{"compound": "Mg2Cu3Ga4", "space_group": "Fmmm", "method": "r2SCAN", "partial DOS of Cu 3d states at E_F per eV and Cu atom": 0.11, "partial DOS of Ga 4s states at E_F per eV and Ga atom": 0.14, "partial DOS of Ga 4p states at E_F per eV and Ga atom": 0.33}
{"compound": "Hf3S4", "space_group": "Cmmm", "method": "r2SCAN", "partial DOS of Hf 5d states at E_F per eV and Hf atom": 0.75, "partial DOS of S 3p states at E_F per eV and S atom": 0.084}